Formula & Symmetry & Functional & Bulk elastic modulus [GPa] \\
\hline
AsRbS2 & Cc & DFT (PBEsol) & 12 \\
Ni4PtZr & F-43m & HSE03 & 214 \\
ScZrNi2 & P4/mmm & MACE-MPA-0 (machine-learned potential) & 110 \\
ordered In0.8Ga0.2N & I-4 & PET-MAD-S 1.6 (machine-learned potential) & 147 \\
SrRhGe3 & I4mm & PET-OMat-S (machine-learned potential) & 78 \\
LuNbO4 & P21/c & SevenNet-0 (machine-learned potential) & 176 \\
K2O6OsSr & Fm-3m & MACE-MPA-0 (machine-learned potential) & 74 \\
Hf3NbN4 & Pmm2 & DFT (PBEsol) & 271 \\
W3Mo5 & P4mm & PET-MAD-S 1.6 (machine-learned potential) & 202 \\
ordered Si0.5Ge2.5P4 & Cc & PET-MAD-S 1.6 (machine-learned potential) & 48 \\
MgPbSe2 & P-3m1 & DFT (PBEsol) & 58 \\
Mg4N2Se & Cmcm & PET-OMat-S (machine-learned potential) & 88 \\